Computed values

According to PBE, In5Ga3Al2Sb10 [Pm] has a Ga4AlSb5–In4AlSb5 mixing energy (Cm endmembers as reference) of 7.577 meV atom⁻¹.